Calculated properties

Crystal; Space group; System; Theory; Remark; Result
H occupying an interstitial site at the CsCl-type RuAl Σ5 (310)/[001] symmetric tilt grain boundary; -; solute coverage 1.18 atoms/nm²; DFT (r2SCAN); -; "shortest H-Ru contact 1.84 Å; Bader-analysis charge state of the hydrogen solute (negative = electrons gained) -0.26 e; expansion normal to the boundary relative to the clean boundary 0.03 Å"
β-Si3N4 (0001) with surface densities of 6.0 nm⁻² for NH2 and 6.0 nm⁻² for NH; -; "N atom (in C4H14N3Zr; bonded to 2 C and Zr; one of 2 alike) of the adsorbed product of the step N-Zr(NMe2)3* + NH3 → N-Zr(NH2)(NMe2)2* + HNMe2 (earlier: Zr(NMe2)4 binds at N-H and loses NMe2 as HNMe2), coverage 0.67 × 10¹⁴ cm⁻²"; r²SCAN ΔSCF on r²SCAN+rVV10 geometries; "not checked against measurements; the product may have lower forms"; "N 1s core-electron binding energy shift (ΔCEBE) from N attached to 2 C and one Zr in gaseous Zr(N(CH3)2)4 -1.71 eV; N 1s initial-state CLS (vs. N bonded to 2 C and Zr in gas-phase TDMAZr) -0.92 eV; final-state (screening) part of the N 1s shift (relative to N bonded to 2 C and Zr in gaseous Zr(NMe2)4) -0.79 eV"
bare (110) face of tungsten; -; reaction Zr(NMe2)4 → Zr(NMe2)3* + NMe2* (Zr(NMe2)4 = tetrakis(dimethylamido)zirconium), 1.13 nm² of surface per supercell; r²SCAN+rVV10; crowded by its periodic images; "dTS(Zr–N) of the bond cleaved in the reaction 3.51 Å; lower bound on the saddle-point imaginary frequency 107 1/cm"
B-tantala; -; Mo in an interstitial position, chemical potentials referenced to the elemental phases; hybrid DFT (HSE06); "a lower state may be missing; a hybrid suits this metal reservoir poorly; not checked against measurements"; "charge-state +1 formation energy (EF at the VB maximum) -1.54 eV; charge-state 0 formation energy (EF at the VB maximum) 2.24 eV"
La11Ni4In9 intermetallic; Cmmm, no. 65; at the r2SCAN equilibrium geometry, lattice constants ordered c < a < b; HSE06 + Boltzmann transport with a constant mean free path; not checked against measurements; "[ρ(B) − ρ(0)]/ρ(0) (orbital, B ⊥ J, mean of three axes, Bλ = 100 T nm) 5.6 %; [ρ(B) − ρ(0)]/ρ(0) (orbital, B ⊥ J, mean of three axes, Bλ = 1000 T nm) 130 %; ordinary (orbital) longitudinal magnetoresistance averaged over three axes at a field–mean-free-path product of 100 T nm 2.4 %; ordinary (orbital) longitudinal magnetoresistance averaged over three axes at a field–mean-free-path product of 1000 T nm 25 %"
dissociative ionization of gaseous Si(GeH3)Cl3 to SiCl3⁺ + GeH3 + 2e⁻ by electron impact; -; -; ωB97M-V//ωB97X-D3(BJ); not checked against measurements; thermochemical reaction threshold ΔE(0 K) 10.92 eV
one Ne atom on free-standing monolayer 1T-HfS2 with one S vacancy in the upper face; -; -; RPBE-D3(0) on r²SCAN+rVV10 geometries; "r2SCAN+rVV10 missed its lab check on the few such cases measured; partly strain, at r2SCAN+rVV10's lattice constant"; "ETS − E_sheet − E_gas for permeation 3.83 eV; barrier to pass through the sheet from its physisorption well on the upper side 3.90 eV"
monolayer of MoS2, then modified (added O: 0.7 per nm²); -; recoil ejection of O from the surface, kick along the outward normal to the O atom, which has 1 O-S bond to the surface and is outermost, 1.40 nm² cell at 0 K; DFT (r2SCAN); not checked against measurements; ΔE for removal of neutral O to infinity (all atoms frozen) 3.35 eV